Calculated properties

Al$_2$S$_2$Se (#12) was studied in rVV10, where its hole mass (harmonic mean over directions) equals 0.630 m_e, its shear modulus (Hill average) equals 18.50 GPa, its Young's modulus (Hill average) equals 46.49 GPa and its Poisson's ratio (Hill average) equals 0.256.
An isolated sheet of TaNaBr$_6$ (#12) (2 monolayers) was studied in rVV10 (remark: doubtful), where its hole mass (harmonic mean over directions) equals 1.800 m_e.
An isolated sheet of LaH$_2$I (#164) (1-layer-thick film) was studied in r²SCAN+D3(BJ) (remark: doubtful: two programs disagree under rVV10), where its hole mass (harmonic mean over directions) equals 2.575 m_e.
Within hybrid DFT (HSE06), Pb$_2$CaO$_2$Cl$_2$ (#12) (remark: doubtful) is found to have a hole mass (harmonic mean over directions) of 2.904 m_e.
NaSbS$_2$ (#12) was studied in LAK (remark: doubtful), where its hole mass (harmonic mean over directions) equals 0.840 m_e.
TlThTe$_2$Br (#11) was studied in DFT (r2SCAN), where its hole mass (harmonic mean over directions) equals 0.672 m_e.
Within PBEsol+D3(BJ), Zn$_3$MgSeTe$_3$ (#25) (remark: doubtful) is found to have a hole mass (harmonic mean over directions) of 0.242 m_e.
An isolated sheet of AlPS$_4$ (#12) (3 monolayers) was studied in rVV10, where its hole mass (harmonic mean over directions) equals 1.039 m_e.
A sheet of SiC (R3m) (1 layer) was studied in rVV10, where its hole mass (harmonic mean over directions) equals 0.493 m_e.
Ca4SiGeO8 (Cmmm) was studied in DFT (PBEsol) (remark: doubtful), where its hole mass (harmonic mean over directions) equals 1.264 m_e.
NiTl$_2$Br$_4$ (#123) was studied in DFT (PBEsol) (remark: doubtful: the gap is so narrow that the bands may be inverted), where its hole mass (harmonic mean over directions) equals 5.806 m_e.
Within hybrid DFT (HSE06), BiYSb$_4$O$_8$BrCl (#107) is found to have a hole mass (harmonic mean over directions) of 0.727 m_e.
GaGeO$_3$ (#162) was studied in SCAN+rVV10, where its hole mass (harmonic mean over directions) equals 0.847 m_e.
An isolated sheet of TeAsCl (#156) (1-layer-thick film) was studied in MS0, where its hole mass (harmonic mean over directions) equals 0.870 m_e.
A sheet of SnGeSe2 (P21/c) (2 layers) was studied in DFT-LDA, where its hole mass (harmonic mean over directions) equals 0.628 m_e.
Within HSE06+D3(BJ), Ca$_4$H$_2$F$_2$BrCl$_3$ (#42) (remark: doubtful) is found to have a hole mass (harmonic mean over directions) of 1.177 m_e.